Computed values

- isolated Co adatom on 2 ML of pseudomorphic Ni on Cu(100): transition-state theory on r2SCAN+rVV10 with PBEsol's prefactor (remark: not checked against measurements; the added element's arrangement is assumed) adatom hop rate per path along the easy diffusion direction at 25 °C 0.31 s⁻¹, adatom hop rate per path along the easy diffusion direction at 100 °C 130 s⁻¹, adatom hop rate per path along the easy diffusion direction at 250 °C 130000 s⁻¹, adatom hop rate per path along the easy diffusion direction at 400 °C 6e+06 s⁻¹